transition-state theory on r2SCAN+rVV10 gives the reaction O-H* + SiH2I2 → O-SiHI2* + H2 at a full inhibitor layer of (dimethylamino)trimethylsilane (bound by SiMe3(NMe2) + H* → SiC3H9* + C2H7N; 2.8 per nm²), less one molecule per cell, on amorphous SiO<sub>2</sub> with 4.1 OH per 100 Å² of surface (1.45 nm² surface unit cell, gas-phase pressure of 10 Pa) (remark: not checked against measurements; a higher saddle may lie on the way; an unconfirmed saddle; one patch of a glass that a learned potential made; the slab has a lower form; with estimated vibrations) a log10 of the prefactor of the reaction from the adsorbed state in s⁻¹ at 400 °C of 12.0 and a log k (base 10, k in s⁻¹) for the surface reaction from the adsorbed state at 400 °C of -0.9.

transition-state theory on r2SCAN+rVV10 predicts that the reaction O-H* + Ru(EtCp)2 → O-Ru(EtCp)* + EtCpH (Ru(EtCp)2 = bis(ethylcyclopentadienyl)ruthenium) at a full inhibitor layer of pyridine (bound by pyridine → pyridine*; 1.9 per nm²), less one molecule per cell, on OH-terminated disordered RuO<sub>2</sub> layer on Ru(0001) at 3.8 OH/nm², modelling native ruthenium oxide (1.57 nm² surface unit cell, gas-phase pressure of 10 Pa) (remark: not checked against measurements; one patch of a glass that a learned potential made; with estimated vibrations) has a log10 of the prefactor of the reaction from the adsorbed state in s⁻¹ at 250 °C of 12.6 and a log k (base 10, k in s⁻¹) for the surface reaction from the adsorbed state at 250 °C of -4.0.

transition-state theory on r2SCAN+rVV10 gives the reaction Si2Cl6 → Si(SiCl3)Cl2* + Cl* at a full inhibitor layer of aniline (bound by aniline → C6H6N* + ½ H2; 5.4 per nm²) on bare Cu(111) (1.48 nm² cell, gas at 10 Pa) (remark: not checked against measurements; a surface atom is drawn up, over an unknown barrier; from a constrained structure, not a true saddle; its electronic state is in doubt; with estimated vibrations) a log10 of the prefactor of the reaction from the adsorbed state in s⁻¹ at 400 °C of 13.0 and a log k (base 10, k in s⁻¹) for the surface reaction from the adsorbed state at 400 °C of -10.0.

transition-state theory on r2SCAN+rVV10 predicts that the reaction O-H* + Ru(EtCp)(dmpd) → O-Ru(dmpd)* + EtCpH (Ru(EtCp)(dmpd) = (2,4-dimethylpentadienyl)(ethylcyclopentadienyl)ruthenium) on amorphous Al<sub>2</sub>O<sub>3</sub> with 7.2 OH per 100 Å² of surface (1.11 nm² surface unit cell, gas-phase pressure of 10 Pa) (remark: this method missed its lab check on sticking probabilities; crowded by its periodic images; one patch of a glass that a learned potential made; the slab has a lower form) has a log10 of the prefactor of the reaction from the adsorbed state in s⁻¹ at 250 °C of 12.5 and a log k (base 10, k in s⁻¹) for the surface reaction from the adsorbed state at 250 °C of -2.9.

transition-state theory on r2SCAN+rVV10 gives the reaction Hf(NEtMe)4 → C12H31HfN4* + H* (by C-H scission; Hf(NEtMe)4 = tetrakis(ethylmethylamido)hafnium) at a full inhibitor layer of aniline (bound by aniline → C6H6N* + ½ H2; 2.7 per nm²) on clean (110) surface of tungsten (1.48 nm² surface unit cell, gas-phase pressure of 10 Pa) (remark: not checked against measurements; with estimated vibrations) a log10 of the prefactor of the reaction from the adsorbed state in s⁻¹ at 250 °C of 9.4 and a log k (base 10, k in s⁻¹) for the surface reaction from the adsorbed state at 250 °C of 2.4.

transition-state theory on r2SCAN+rVV10 gives the reaction [C5H7O2]* + HfCpCl3 → Cl* + [C5H7O2]Hf(C5H5)Cl2* (HfCpCl3 = trichloro(cyclopentadienyl)hafnium) at a full inhibitor layer of acetylacetone (enol) (bound by Hacac + OH* → C5H7O2* + H2O; 3.3 per nm²), less one molecule per cell, on amorphous HfO<sub>2</sub> with 6.7 OH per 100 Å² of surface (1.19 nm² surface unit cell, gas-phase pressure of 10 Pa) (remark: not checked against measurements; a higher saddle may lie on the way; an unconfirmed saddle; one patch of a glass that a learned potential made; with estimated vibrations) a log10 of the prefactor of the reaction from the adsorbed state in s⁻¹ at 250 °C of 12.0 and a log k (base 10, k in s⁻¹) for the surface reaction from the adsorbed state at 250 °C of 2.8.

transition-state theory on r2SCAN+rVV10 gives the reaction [C6H5O]* + Ru(tmm)(CO)3 → [C6H5O]Ru(tmm)(CO)2* + CO (Ru(tmm)(CO)3 = tricarbonyl(trimethylenemethane)ruthenium) at a full inhibitor layer of phenol (bound by phenol → C6H5O* + ½ H2; 5.6 per nm²) on pristine TiN(100) (1.78 nm² surface unit cell, gas-phase pressure of 10 Pa) (remark: not checked against measurements; from a constrained structure, not a true saddle; other bonds change too; with estimated vibrations) a log10 of the prefactor of the reaction from the adsorbed state in s⁻¹ at 250 °C of 11.3 and a log k (base 10, k in s⁻¹) for the surface reaction from the adsorbed state at 250 °C of -101.0.

transition-state theory on r2SCAN+rVV10 predicts that the reaction Mo(CO)6 → Mo(CO)5* + CO* at a full inhibitor layer of octylphosphonic acid (bound by OctPO3H2 → PC8H18O3* + ½ H2; 5.9 per nm²) on clean (110) surface of molybdenum (1.54 nm² surface unit cell, gas-phase pressure of 10 Pa) (remark: not checked against measurements; from a constrained structure, not a true saddle; the inhibitors move aside, over an unknown barrier; with estimated vibrations) has a log10 of the prefactor of the reaction from the adsorbed state in s⁻¹ at 250 °C of 9.0 and a log k (base 10, k in s⁻¹) for the surface reaction from the adsorbed state at 250 °C of -121.7.